Computed values

the reaction AlH(CH3)2* → AlH(CH3)* + CH3* on Al-terminated RuAl(100) precovered with 1.9 chd per nm² (1.61 nm² cell, chd: 1,3-cyclohexadiene) was studied in rev-vdW-DF2 (remark: this method missed its lab check on clean surfaces' barriers), where its barrier height from the adsorbed reactant to the transition state equals 1.00 eV, its reverse activation energy relative to the separately adsorbed products equals 0.57 eV and its transition-state level on the energy profile, with the gas-phase reactant as zero equals -1.06 eV. Within optB88-vdW//rev-vdW-DF2, the reaction HCOOH* → HCOO* + H* on Mo(321) precovered with 3.0 (CH3)3CN per nm² (1.67 nm² cell) (remark: the same calculation in rev-vdW-DF2 missed its lab check on clean surfaces' barriers; the layer rearranges into a lower form than its reference; the layer has a lower arrangement that the search missed; counts from the reactant's rearranged layer; the search may have missed a lower arrangement of the layer) is found to have a barrier height from the adsorbed reactant to the transition state of 0.59 eV.